Ir (Fm-3m), cleavage through a sheet of Mo on Ir sites in the (111) plane, 3.91 Mo per nm² or 1 per 4 primitive cells of the plane, neutral cell, cut between atomic planes 2.22 Å apart
functional: PBEsol on rescaled r²SCAN geometries
remark: not checked against measurements
change in work of separation per Mo solute atom vs. the undoped crystal, without surface relaxation: 0.50 eV
ideal cleavage strength (rigid separation, estimated at the opening where the r2SCAN stress peaks): 45.9 GPa
relative shift of the maximum traction from the pure-crystal value, estimated at the opening of maximum traction in r2SCAN: 2.5 %